r2SCAN meta-GGA predicts that a (0 1 0)-oriented In4NiLa surface (No. 63) (2 In termination above In) has a vacuum work function of 4.02 eV. r2SCAN meta-GGA predicts that a (1 0 0)-oriented Fe2Zr2Hf3 surface (No. 12) (Hf termination above Zr) has a vacuum work function of 3.82 eV. r2SCAN meta-GGA predicts that a (1 0 1)-oriented Fe2HoGe2 surface (No. 139) (a half-occupied layer of Ho termination above Fe) has a vacuum work function of 3.45 eV. r2SCAN meta-GGA gives a (1 1 1)-oriented Al16Rh7Zr6 surface (No. 225) (3 Al termination above Rh4Al2) a vacuum work function of 4.45 eV. r2SCAN meta-GGA gives a (1 0 0)-oriented AgIr4Sc5 surface (No. 123) (4 Ir (out of Ir4Ag) termination above 5 Sc) a vacuum work function of 4.09 eV. r2SCAN meta-GGA predicts that the (210) surface of Sc2Rh5AlB2 (P4/mbm) (ending in Sc over RhAl (out of Rh3Al) and Sc) has a vacuum work function of 4.14 eV. r2SCAN meta-GGA predicts that a (0001)-oriented AuYGe surface (No. 186) (a half-occupied layer of Y termination above Au) has a vacuum work function of 2.38 eV. r2SCAN meta-GGA gives a (0 0 1)-oriented Al4CuIrBa2 surface (No. 38) (a half-occupied layer of Ba termination above 2 Al and Cu) a vacuum work function of 2.05 eV. r2SCAN meta-GGA predicts that a (10-10)-oriented SnGa5SrBa4 surface (No. 187) (Ga termination above Ba2Sn) has a vacuum work function of 2.68 eV. r2SCAN+rVV10 gives the (010) surface of Ag2HgGeTe2Se2 (Fmm2) (ending in Te over 2 Ag) a vacuum work function of 5.28 eV. r2SCAN meta-GGA predicts that a (1 1 0)-oriented FeNi2O4 surface (No. 227) (a half-occupied layer of O termination above a half-occupied layer of Ni, a half-occupied layer of O and NiFeO2) has a vacuum work function of 5.48 eV. r2SCAN meta-GGA gives a (10-12)-oriented PdGdSb surface (No. 186) (Pd termination above Sb) a vacuum work function of 3.57 eV. r2SCAN meta-GGA gives a (0 1 0)-oriented In2RhGd surface (No. 63) (Gd termination above 2 In) a vacuum work function of 3.29 eV. r2SCAN meta-GGA predicts that a (0 1 0)-oriented VTi3C4 surface (No. 65) (Ti2C2 termination above TiVC2) has a vacuum work function of 4.16 eV. r2SCAN meta-GGA gives a (1 0 0)-oriented Pd2RhMg3 surface (No. 123) (RhPd2 termination above 3 Mg) a vacuum work function of 4.36 eV. r2SCAN meta-GGA predicts that the (10-11) face of CrN (chromium nitride) (No. 194) (CrN termination above N) has a vacuum work function of 4.84 eV.